With HSE06 hybrid DFT, we obtain for C_O with an additional F near the a-SiO2/a-InGaZnO4 interface, model 2 (in the amorphous InGaZnO4, 6.6 Å away from interface 1) (remark: one site in one model; includes a wider rearrangement of the stack; an unsure charge correction; not checked against measurements) a passivation reaction energy referenced to F2 molecules, with the Fermi level at mid-gap of amorphous InGaZnO4 (negative = exothermic) of -1.73 eV and a DFT reaction energy of HF passivation with 1/2 H2 by-product, E_F at mid-gap in amorphous InGaZnO4 (negative values exothermic) of 1.17 eV.
With HSE06 hybrid DFT, we obtain for 2 F added to a regular Si-Si bond near the interface of SiO2 on Si-strained Si0.75Ge0.25(001) (1.6 Å from interface 1 on the Si0.75Ge0.25 side) (remark: one site in one model; its depth differs with its charge; not checked against measurements) a passivation energy ΔE_pass w.r.t. molecular F2 at E_F − E_VBM = E_g/2 in Si0.75Ge0.25 (< 0 if exothermic) of -7.65 eV and a passivation reaction energy (negative if exothermic) from 2 HF, releasing H2 (Fermi level at mid-gap of Si0.75Ge0.25) of -1.84 eV.
Calculations on an O vacancy with added 2 F near the interface of Al-doped HfO2/SiO2 on Si(001) (0.5 Å into the amorphous SiO2 from interface 2, the first interface of SiO2 with HfO2) with HSE06 hybrid DFT (remark: one site in one model; not checked against measurements) yield a passivation energy relative to F2 molecules (negative if exothermic) with the Fermi level at Si midgap of -8.46 eV and a passivation reaction energy (negative if exothermic) from 2 HF, releasing H2 (Fermi level at mid-gap of Si) of -2.65 eV.
With r2SCAN meta-GGA, we obtain for oxygen-vacancy–fluorine complex near the interface of an amorphous HfO2 film on amorphous SiO2 (in the amorphous SiO2, 0.8 Å away from interface 1) (remark: one site in one model; not checked against measurements) a passivation reaction energy referenced to F2 molecules, with the Fermi level at mid-gap of amorphous HfO2 (negative = exothermic) of -4.19 eV and a DFT reaction energy of HF passivation with 1/2 H2 by-product, E_F at mid-gap in amorphous HfO2 (negative values exothermic) of -1.38 eV.